Simulation summary

| compound | symmetry | case | theory | remark | relative energy vs. the P3m1 ordering with 22% heteroatomic pairs [meV/atom] |
|---|---|---|---|---|---|
| Mo2STe3 | P-3m1 | P3m1 order with 14% unlike pairs | LAK | doubtful: it includes the strain energy of another functional's geometry | 3.561 |